Calculated properties

transition-state theory with Eckart tunneling on ωB97M-V//ωB97X-D3(BJ) run on homogeneous gas-phase protolytic reaction between Ti(NH2)2I2 and NH3 producing Ti(NH2)3I and HI (remark: this method missed its lab check on rates) finished: log10 of the reaction probability per collision (100 °C, high-pressure limit) = -11.4, log10 of the reaction probability per collision (200 °C, high-pressure limit) = -10.0, log10 of the reaction probability per collision (300 °C, high-pressure limit) = -9.0, log10 of the reaction probability per collision (400 °C, high-pressure limit) = -8.3
transition-state theory with Eckart tunneling on ωB97M-V//ωB97X-D3(BJ) run on exchange reaction SiH2ClCH3(g) + SiH4(g) → SiH3Cl(g) + SiH3CH3(g) (remark: not checked against measurements) finished: log10 of the reaction probability per collision (100 °C, high-pressure limit) = -42.7, log10 of the reaction probability per collision (200 °C, high-pressure limit) = -34.7, log10 of the reaction probability per collision (300 °C, high-pressure limit) = -29.4, log10 of the reaction probability per collision (400 °C, high-pressure limit) = -25.7
transition-state theory with Eckart tunneling on ωB97M-V//ωB97X-D3(BJ) (ωB97X-V for some structures) run on homogeneous gas-phase protolytic reaction between RuOF4 and HCOOH producing RuO(HCOO)F3 and HF (remark: this method missed its lab check on rates; overstated, as the saddle lies below the reactants) finished: log10 of the reaction probability per collision (100 °C, high-pressure limit) = -2.6, log10 of the reaction probability per collision (200 °C, high-pressure limit) = -3.1, log10 of the reaction probability per collision (300 °C, high-pressure limit) = -3.4, log10 of the reaction probability per collision (400 °C, high-pressure limit) = -3.6
transition-state theory with Eckart tunneling on ωB97M-V//ωB97X-D3(BJ) run on gas-phase protolysis MoCp2Cl2 + HCOOH → Mo(HCOO)Cp2Cl + HCl (remark: this method missed its lab check on rates; spin-contaminated) finished: log10 of the reaction probability per collision (100 °C, high-pressure limit) = -16.7, log10 of the reaction probability per collision (200 °C, high-pressure limit) = -14.4, log10 of the reaction probability per collision (300 °C, high-pressure limit) = -12.9, log10 of the reaction probability per collision (400 °C, high-pressure limit) = -11.9
transition-state theory with Eckart tunneling on ωB97M-V//ωB97X-D3(BJ) run on the gas-phase ligand exchange GeCl3CH2CH3 + Zn(C2H5)2 → GeCl2(CH2CH3)2 + Zn(C2H5)Cl (remark: not checked against measurements) finished: log10 of the reaction probability per collision (100 °C, high-pressure limit) = -16.7, log10 of the reaction probability per collision (200 °C, high-pressure limit) = -14.7, log10 of the reaction probability per collision (300 °C, high-pressure limit) = -13.4, log10 of the reaction probability per collision (400 °C, high-pressure limit) = -12.4
transition-state theory with Eckart tunneling on ωB97M-V//ωB97X-D3(BJ) (ωB97X-V for some structures) run on gas-phase ligand exchange MoOCl4 + Al(N(CH3)2)3 → MoO(N(CH3)2)Cl3 + Al(N(CH3)2)2Cl (remark: not checked against measurements; in ωB97M-V at 300 °C it's limited by collisions, so only an upper bound; overstated, as the saddle lies below the reactants) finished: log10 of the reaction probability per collision (100 °C, high-pressure limit) = 0.0, log10 of the reaction probability per collision (200 °C, high-pressure limit) = 0.0, log10 of the reaction probability per collision (300 °C, high-pressure limit) = -0.1, log10 of the reaction probability per collision (400 °C, high-pressure limit) = -0.6
transition-state theory with Eckart tunneling on ωB97M-V//ωB97X-D3(BJ) run on gas-phase reaction Ir(hfac)(CO)2 + Si2H6 → Ir(SiH3)2(hfac)(CO)2, hfac: hexafluoroacetylacetonate (remark: this method missed its lab check on rates; may be far slower at low pressure) finished: log10 of the reaction probability per collision (100 °C, high-pressure limit) = -15.8, log10 of the reaction probability per collision (200 °C, high-pressure limit) = -13.6, log10 of the reaction probability per collision (300 °C, high-pressure limit) = -12.2, log10 of the reaction probability per collision (400 °C, high-pressure limit) = -11.2
transition-state theory with Eckart tunneling on ωB97M-V//ωB97X-D3(BJ) run on homogeneous gas-phase protolytic reaction between SiCl3CH3 and HCl producing SiCl4 and CH4 (remark: this method missed its lab check on rates) finished: log10 of the reaction probability per collision (100 °C, high-pressure limit) = -34.4, log10 of the reaction probability per collision (200 °C, high-pressure limit) = -28.1, log10 of the reaction probability per collision (300 °C, high-pressure limit) = -23.9, log10 of the reaction probability per collision (400 °C, high-pressure limit) = -21.0